GGA-PBEsol run on Ta (space group Im-3m), randomly placed Ge atoms on Ta sites, 6.0 per 100 lattice sites finished: smallest nearest-neighbour separation between germanium atoms = 3.08 Å, closest Ge···Ta contact = 2.70 Å, smallest nearest-neighbour separation between tantalum atoms = 2.72 Å